According to r²SCAN, SnGe2N4 in #74 (+0.5% biaxial strain in the (010) plane) has a lowest q = 0 optical phonon frequency ν_opt (minus sign if imaginary) of 108.5 cm⁻¹, an orientation-averaged phonon thermal conductivity at 300 K of 24.91 W/(m·K) and an isotropic average of the lattice thermal conductivity tensor at 300 K in the absence of isotopic disorder of 25.91 W/(m·K).

According to GGA-PBEsol, ZrLi2Na2O4 in #12 has a formation energy per atom of -2.34 eV/atom.

At the r²SCAN level, Al3GaBAs5 in #160 shows a hole effective mass (harmonic mean over directions) of 0.186 m_0.

At the GGA-PBEsol level, Cd2Cs in #74 shows a bulk modulus K of 15 GPa.

At the r²SCAN level, SrB2PtO6 in #148 (+1% biaxial strain in the (11-20) plane) shows a lowest q = 0 optical phonon frequency ν_opt (minus sign if imaginary) of 115.6 cm⁻¹, a one-third of the trace of the high-frequency dielectric tensor of 4.104 and a n_∞ (orientational average) of 2.026.

At the PET-OMat-S (machine-learned potential) level, Nb2HfSi2C5 in #160 shows a stiffness matrix element C44 of 20.83 GPa and a polycrystalline Poisson's ratio ν (Hill average) of 0.369.

According to PBE0, Hg4Zn2STe5 in #156 has a calculated min. direct gap of 0.535 eV.

At the PET-OMAD-S (machine-learned potential) level, MgRhZn in Amm2 (+3% biaxial strain in the (100) plane, other dimensions held) (remark: without LO-TO splitting) shows a top zone-centre optical mode of 311 cm⁻¹.

At the GGA-PBEsol level, Zn5MgSe6 in #156 shows a static k value of 9.6.

At the r2SCAN+rVV10 level, Cu2BeGeSe4 in #121 shows a formation energy per atom of -0.42 eV/atom.

At the r2SCAN50 level, TeSe3O in #1 (-1% biaxial strain in the (010) plane) shows a calculated energy band gap of 4.47 eV.

At the r²SCAN level, RuAl2 in Fddd (-0.75% uniaxial strain along [010]) shows a lowest q = 0 optical phonon frequency ν_opt (minus sign if imaginary) of 131.3 cm⁻¹.

According to SevenNet-l3i5 (machine-learned potential), GaSiIO6 in P312 has a stiffness matrix element C11 of 10.08 GPa, a stiffness matrix element C12 of 442.0 GPa, a stiffness matrix element C13 of 120.4 GPa, a stiffness matrix element C33 of 285.0 GPa and a stiffness matrix element C44 of 63.69 GPa.

At the GGA-PBEsol level, NiVEuAs2 in #119 shows a calculated density of 7.715 g/cm^3, a mean nearest-neighbor separation of 2.541 Å, a lattice parameter a of 3.915 Å, a length of lattice vector c of 11.56 Å and an average nearest-neighbor distance at the 20-coordinate Eu site of 3.443 Å.

According to HSE, Li3NaCl4 in #44 has an atomic volume of 21.7 A^3/atom.

According to HSE, Sn2CuNi in #164 has a calculated energy band gap of 0.00 eV.